Simulation summary

a-GaZnO (Ga:Zn = 1:5), H atom (neighbours Ga at 1.70 Å (which has 3 O), Ga at 1.73 Å (3 O); nearest O at 2.65 and 2.68 Å) at an O vacancy holding one H (charge 0; as H on metal; the missing O was bonded to 2 Ga and 1 Zn; nearest metals Ga at 1.9 Å, Ga at 2.0 Å, Ga at 2.5 Å, Zn at 2.5 Å and Zn at 3.1 Å) by DFT-r2SCAN (remark: not checked against measurements; a learned potential made the glass; this form is never the stable one in HSE06) → ¹H isotropic hyperfine coupling constant 23.3 MHz, ¹H hyperfine interaction along the principal axis of weakest coupling 20.1 MHz, principal hyperfine parameter Aii of ¹H (second largest in magnitude) 21.1 MHz, principal value of A(¹H) with the largest magnitude 28.7 MHz
gaseous W(O)Et4 by PBE0-D3(BJ) → μ 2.50 D, E_HOMO -6.76 eV, calculated frontier orbital energy gap 4.95 eV, zero-point vibrational energy 689.1 kJ/mol, standard molar entropy at 298 K 524 J/(mol K), harmonic wavenumber of the most intense infrared absorption 1030 cm-1
Y,Sc-codoped t-ZrO2 (P42/nmc) with 6.25% Y and 6.25% Sc on the cation sublattice and 3.12% of O sites vacant for charge compensation, stress-free, one quasi-random Zr28Y2Sc2O62 cell by DFT-r2SCAN (remark: the same calculation in r2SCAN+rVV10 missed its lab check; a more distorted form of the stress-free polar phase is lower) → energy relative to the polar orthorhombic Pca2_1 phase -15.0 meV per formula unit
ion-pair production in the gas phase (e + TiCl3(OAc) → TiCl2(OAc)⁺ + Cl⁻ + e) by PBE0-D3(BJ)//ωB97X-D3(BJ) (remark: not checked against measurements) → minimum energy thermochemically required for the reaction at 0 K 7.60 eV
clean GaN(0001)-(2×2) surface with Ga adatoms, neutral Al atom on Ga's site, 1.05 nm² cell by r2SCAN+rVV10 (remark: this method missed its lab check) → segregation energy from the fifth atomic layer to an adatom's place (negative if favourable) 2.21 eV, segregation energy from the fifth atomic layer to the top atomic layer (a site that bears an adatom) (negative if favourable) 0.63 eV, segregation energy from the fifth atomic layer to the top atomic layer (a threefold site) (negative if favourable) 0.34 eV, relative energy of the impurity in the third vs. the fifth atomic layer (negative if the third is more stable) -0.09 eV
single Cu atom adsorbed at an A-type, square-microfaceted step of Al(111) by r2SCAN+rVV10 → nearest-neighbour distance to Al at the foot of the step 2.40 Å, absolute Hirshfeld spin magnetic moment at the base of the step 0.00 μ_B
the gas-phase reaction Mo(PhMe)2 → Mo(PhMe) + PhMe by optB88-vdW//PBE0-D3(BJ) (remark: not checked against measurements) → enthalpy of reaction at 298 K 348.4 kJ/mol
Ta(NMe2)5 adsorbed on Mo(110), with half a layer of O in threefold hollows (2×1), coverage 0.89 per nm², intact by r2SCAN+rVV10 (remark: not checked against measurements; at best metastable, as a reacted form is lower in r2SCAN+rVV10) → ΔE_ads (negative means binding) -1.45 eV